First-principles data

| formula | symmetry | case | functional | nearest-neighbour Mo–N distance, charge state -1 [Å] | magnitude of the Mo displacement from its lattice site for defect charge -1 [Å] | nearest-neighbour Mo–N distance, charge state -3 [Å] | magnitude of the Mo displacement from its lattice site for defect charge -3 [Å] |
|---|---|---|---|---|---|---|---|
| Si2CN4 | Aea2, #41 | molybdenum-for-silicon substitution | r2SCAN | 2.04 | 0.43 | 1.74 | 1.03 |